Task: estimate the transition-state theory on r2SCAN+rVV10 with PBEsol's prefactor result for a single Sb adatom at an A step (with a square microfacet) of Ru(0001) (remark: this method missed its lab check on barriers; the program warned about an electronic state; the slab's magnetism may be an artefact; the prefactor is assumed, and may be tenfold off).
Answer: rate per path of descending the step by exchange (25 °C) 0.011 s⁻¹, rate per path of descending the step by exchange (100 °C) 8.2 s⁻¹, rate per path of descending the step by exchange (250 °C) 15000 s⁻¹ and rate per path of descending the step by exchange (400 °C) 950000 s⁻¹

Task: estimate the transition-state theory on PBEsol with r2SCAN+rVV10's prefactor result for a single Fe adatom at a close-packed step of Mo(110) (remark: the same calculation in r2SCAN+rVV10 missed its lab check on barriers; the prefactor is assumed, and may be tenfold off).
Answer: rate per path of descending the step by exchange (25 °C) 0.48 s⁻¹, rate per path of descending the step by exchange (100 °C) 160 s⁻¹, rate per path of descending the step by exchange (250 °C) 120000 s⁻¹ and rate per path of descending the step by exchange (400 °C) 4.9e+06 s⁻¹

Q: What does transition-state theory on PBEsol give for Co/Pd(111) (single adatom, B step, triangular microfacet) (remark: the same calculation in r2SCAN+rVV10 missed its lab check on barriers; the adatom is metastable, as it's lower once it enters or rearranges the surface; the prefactor is assumed, and may be tenfold off)?
A: The rate per path of descending the step by exchange (25 °C) is 2.7e+10 s⁻¹ and the rate per path of descending the step by exchange (100 °C) is 7e+10 s⁻¹.

Task: estimate the transition-state theory on RPBE with r2SCAN+rVV10's prefactor result for a lone Pt adatom at a step of Ag(100) whose edge runs along a close-packed row (remark: the same calculation in r2SCAN+rVV10 missed its lab check on barriers; the adatom is metastable, as it's lower once it enters or rearranges the surface; the prefactor is assumed, and may be tenfold off).
Answer: rate per path of descending the step by exchange (25 °C) 1.4e+07 s⁻¹, rate per path of descending the step by exchange (100 °C) 1.5e+08 s⁻¹, rate per path of descending the step by exchange (250 °C) 2.5e+09 s⁻¹ and rate per path of descending the step by exchange (400 °C) 1.1e+10 s⁻¹

Task: estimate the transition-state theory on PBEsol with r2SCAN+rVV10's prefactor result for a single Mn adatom at an A step (with a square microfacet) of Zn(0001) (remark: the same calculation in r2SCAN+rVV10 missed its lab check on barriers; the adatom is metastable, as it's lower once it enters or rearranges the surface; the prefactor is assumed, and may be tenfold off).
Answer: rate per path of descending the step by exchange (25 °C) 4.6e+09 s⁻¹, rate per path of descending the step by exchange (100 °C) 1.6e+10 s⁻¹ and rate per path of descending the step by exchange (250 °C) 7.1e+10 s⁻¹

Task: estimate the transition-state theory on PBEsol with r2SCAN+rVV10's prefactor result for an isolated Ni adatom at the A-type step (square microfacet) of Au(111) (remark: the same calculation in r2SCAN+rVV10 missed its lab check on barriers; the prefactor is assumed, and may be tenfold off; only a scale, as the barrier is under 3 kT).
Answer: rate per path of descending the step by exchange (400 °C) 1.7e+11 s⁻¹

Q: What does transition-state theory on r2SCAN+rVV10 with PBEsol's prefactor give for In/Rh(111) (single adatom, B step, triangular microfacet) (remark: this method missed its lab check on barriers; the slab's magnetism may be an artefact; the prefactor is assumed, and may be tenfold off)?
A: The rate per path of descending the step by exchange (25 °C) is 58 s⁻¹, the rate per path of descending the step by exchange (100 °C) is 6900 s⁻¹, the rate per path of descending the step by exchange (250 °C) is 1.6e+06 s⁻¹ and the rate per path of descending the step by exchange (400 °C) is 3.3e+07 s⁻¹.